First-principles data

formula & symmetry & case & method & result \\
\hline
Ge1 Mg8 Sb1(001) surface & #99 & - & r2SCAN+rVV10 & surface energy 0.85 J m⁻² \\
B1 F7 S1 & #146 & - & an optimally tuned hybrid (PBE-based) & min. direct gap minus E$_g$ (optimally tuned hybrid DFT) 0.15 eV; tuned fraction of short-range exact exchange 50.6 %; position variance ⟨r²⟩ − ⟨r⟩² of the tuning Wannier function 1.34 Å² \\
Be1 Co3 Si4 & #166 & - & linear response in r2SCAN & electron-phonon mass enhancement parameter λ at the r2SCAN level 0.39 \\
Rb3Cu2MgF9 & Cmcm & - & HSE & theoretical minimum direct band gap 4.45 eV \\
Ag1 Zn3 & #166 & - & r²SCAN & majority-minus-minority spin polarisation of the current 0.00 %; smallest principal value of the plasma frequency tensor 8.52 eV; free-carrier plasma frequency along the direction where it is highest 8.76 eV; resistivity–MFP product 9.0 10⁻¹⁶ Ω m²; resistivity–mean free path product along the most favorable axis 8.6 10⁻¹⁶ Ω m²; ρλ along the worst axis 10.0 10⁻¹⁶ Ω m² \\
Co1 Fe1 O4 Zn1 & #74 & - & r2SCAN+U & average volume per atom 10.6 Å³ per atom \\
Li3 O4 V1 & #121 & - & r2SCAN+U & incompressibility 71 GPa \\
Pt4SnGe3Te4 & R3 & - & r2SCAN+rVV10 & theoretical bandgap 0.27 eV \\
Be1 Cd1 Se2 & #122 & carriers: holes & PBEsol, with HSE06's band energies & acoustic scattering fraction of the p-type resistivity ρ$_{ac}$/ρ (nearest 5%) 5 %; HSE06 valence-band density-of-states mass 0.73 m_e \\
SrLa4Pb2GeBi & C2/m & (131) surface & r²SCAN & surface energy 0.84 J m⁻² \\
Co2 Mn3 & #139 & - & r²SCAN & E$_f$ -0.17 eV per atom \\
Hg2 Se4 Sn1(100) surface & #82 & - & r2SCAN+rVV10 & surface energy 0.55 J m⁻² \\
Cr1 Mo1 U4 & #191 & - & LDA & rigidity modulus 110 GPa; modulus of elasticity in tension 281 GPa \\
I4 K2 Zn1 & #4 & - & HSE & theoretical bandgap 4.31 eV \\
CaAl2Si2-type BaMg$_2$As$_2$ & - & temperature: 300, bands: hse06, carriers: holes, doping: 19 & perturbation theory (r2SCAN) & clamped-ion permittivity ε$_∞$ used for AMSET transport calculations 7.8 \\
Ge7 Li17 Mg5 Pd7 Te4 & #160 & wavelength: 633, thickness: 10 & r2SCAN+rVV10 & a* (+ red, − green) 33; b* component in CIE L*a*b* color space -18; chroma 37; flat-surface solar absorptance 45 %; visible light transmission (VLT) at 10 nm film thickness 84 %; hyperbolic bandwidth 0.03 eV \\